When Al₂TaNbO₈ [Pnc2, No. 30] is calculated with MACE-MPA-0 (machine-learned potential), the min. optical phonon freq. at Γ (imag. as negative) is 82.64 cm⁻¹. We ran MACE-MPA-0 (machine-learned potential) on Sr₂ScNbO₆ [Pmm2, No. 25] and found that its min. optical phonon freq. at Γ (imag. as negative) is -115.0 cm⁻¹. When Pb2SnTiO6 [Fm-3m] is calculated with DFT (PBE), the min. optical phonon freq. at Γ (imag. as negative) is -127.9 cm⁻¹. We ran PET-MAD-S 1.6 (machine-learned potential) on Li₂PdSb [F4̄3m, No. 216] and found that its min. optical phonon freq. at Γ (imag. as negative) is 130.7 cm⁻¹. When NiAs-type manganese(II) selenide is calculated with DFT (PBE), the min. optical phonon freq. at Γ (imag. as negative) is 83.26 cm⁻¹. We ran SevenNet-0 (machine-learned potential) on TiVCu3In3 [P4mm] (remark: doubtful: it relaxed to a cell whose proportions differ from the given one's by over 8%) and found that its min. optical phonon freq. at Γ (imag. as negative) is 42.77 cm⁻¹. When InSb [Pa-3] is calculated with revPBE, the min. optical phonon freq. at Γ (imag. as negative) is 35.16 cm⁻¹. When TiO2 [P3121] is calculated with rigid-ion Morse (force field), the min. optical phonon freq. at Γ (imag. as negative) is 23.93 cm⁻¹.